Computed values

With CCSD(T)//ωB97X-D3(BJ), we obtain for the dissociation of WHF3 into WF3 and H in the gas phase (remark: not checked against measurements; a ground state's spin is unsure) a ΔE_diss(0 K) of 2.83 eV.
Calculations on the gas-phase dissociation CrOCl → CrCl + O with B2GP-PLYP-D3(BJ)//ωB97X-D3(BJ) (remark: not checked against measurements; spin-contaminated) yield a ΔE_diss(0 K) of 4.55 eV.